Simulation summary

- reaction Ru(C6H6)(tmm)* → Ru(cyclo[CCHCHCHCHCH])(tmm)* + H* on Ru(0001) precovered with 3.1 tmm per nm², 1.59 nm² cell, tmm: trimethylenemethane: rev-vdW-DF2 (remark: this method missed its lab check on clean surfaces' barriers; the barrier may be too high, as the path starts above the reactants' lowest state; it binds differently on the clean surface) transition-state destabilization relative to the clean surface, both energies referenced to the gas (positive = less stable) 2.31 eV
- the reaction Co(EtCp)2* → Co(cyclo[C(CHCH3)CHCHCHCH])(EtCp)* + H* on Si-terminated CoSi2(111) precovered with 4.0 CH3 per nm², 1.49 nm² cell: rev-vdW-DF2 (remark: this method missed its lab check on clean surfaces' barriers) transition-state destabilization relative to the clean surface, both energies referenced to the gas (positive = less stable) 0.42 eV
- the reaction H2* → 2 H* on Ir(211) precovered with 2.2 (MeCp) per nm², 1.82 nm² cell: RPBE//rev-vdW-DF2 (remark: the barrier may be too high, as the path starts above the reactants' lowest state; the saddle is mainly another motion than the bond's breaking; the clean surface's value is doubtful; the clean surface's cell may differ in width) transition-state destabilization relative to the clean surface, both energies referenced to the gas (positive = less stable) 0.62 eV
- SiHCl3* → SiCl3* + H* on Co/Si-terminated CoSi(100) with 1.9 Cp/nm² preadsorbed, 1.56 nm² cell: RPBE//rev-vdW-DF2 (remark: it binds differently on the clean surface; the clean surface's cell may differ in width; the clean surface's value is doubtful) transition-state destabilization relative to the clean surface, both energies referenced to the gas (positive = less stable) 1.04 eV
- elementary step H2O2* → OOH* + H* on PF3-covered Rh(111) with 3.0 preadsorbed PF3 per nm², 1.01 nm² cell: optB88-vdW//rev-vdW-DF2 (remark: the same calculation in rev-vdW-DF2 missed its lab check on clean surfaces' barriers; only an estimate, as no saddle converged; the clean surface's value is doubtful; further bonds break past the saddle) transition-state destabilization relative to the clean surface, both energies referenced to the gas (positive = less stable) -0.05 eV
- Si2H6* → SiH3SiH2* + H* on Ni/Si-terminated NiSi(111) with 1.9 Cp/nm² preadsorbed, 1.54 nm² cell: rev-vdW-DF2 (remark: this method missed its lab check on clean surfaces' barriers; getting through the layer probably has a higher barrier; it binds differently on the clean surface; the clean surface's cell may differ in width; the clean surface's value is doubtful) transition-state destabilization relative to the clean surface, both energies referenced to the gas (positive = less stable) 0.14 eV
- the reaction Ti(N(CH3)2)2Cl2* → Ti(CH3NCH2)(N(CH3)2)Cl2* + H* on Al-terminated Al3Ti(110) precovered with 8.6 Cl per nm², 1.4 nm² cell: optB88-vdW//rev-vdW-DF2 (remark: the same calculation in rev-vdW-DF2 missed its lab check on clean surfaces' barriers; the surface itself rearranges; may include a further rebuilding of the surface; the layer is metastable; it binds differently on the clean surface) transition-state destabilization relative to the clean surface, both energies referenced to the gas (positive = less stable) 0.97 eV
- the reaction Pt(CO)* → Pt* + CO* on Si-terminated PtSi(011) (axes b < a < c) precovered with 12.7 Pt per nm², 1.58 nm² cell: r2SCAN+rVV10//rev-vdW-DF2 (remark: the same calculation in rev-vdW-DF2 missed its lab check on clean surfaces' barriers; the layer has a lower arrangement that the search missed; the barrier may be too high, as the path starts above the reactants' lowest state; the surface itself rearranges; counts from the reactant's rearranged layer; the top may be too high, as its layer is in a higher form than the reactant's; the layer is metastable) transition-state destabilization relative to the clean surface, both energies referenced to the gas (positive = less stable) -1.01 eV
- HI* → H* + I* bond scission on Si-terminated Mo3Si (110) pre-covered with 6.7 I nm⁻², 1.35 nm² cell: RPBE//rev-vdW-DF2 (remark: it binds differently on the clean surface) transition-state destabilization relative to the clean surface, both energies referenced to the gas (positive = less stable) 0.85 eV
- H2* → 2 H* on Al/Sc-terminated Al3Sc(111) with 4.3 N(CH3)2 per nm² preadsorbed, 1.16 nm² cell: RPBE//rev-vdW-DF2 (remark: it binds differently on the clean surface) transition-state destabilization relative to the clean surface, both energies referenced to the gas (positive = less stable) 0.08 eV
- AlCl3(ads) → AlCl2(ads) + Cl(ads) on Al3Ta(110) (Al termination, Br precoverage 7.2 nm⁻²), 1.4 nm² cell: optB88-vdW//rev-vdW-DF2 (remark: the same calculation in rev-vdW-DF2 missed its lab check on clean surfaces' barriers; the layer has a lower arrangement that the search missed; the surface itself rearranges; may include a further rebuilding of the surface; it binds differently on the clean surface) transition-state destabilization relative to the clean surface, both energies referenced to the gas (positive = less stable) 1.48 eV
- reaction Ti(N(CH3)2)3(Cp)* → Ti(N(CH3)2)3* + (Cp)* on Si-terminated C54-TiSi2(111) precovered with 7.7 CH3 per nm², 1.82 nm² cell: rev-vdW-DF2 (remark: this method missed its lab check on clean surfaces' barriers; the surface itself rearranges; only an estimate, as no saddle converged; it binds differently on the clean surface) transition-state destabilization relative to the clean surface, both energies referenced to the gas (positive = less stable) 1.58 eV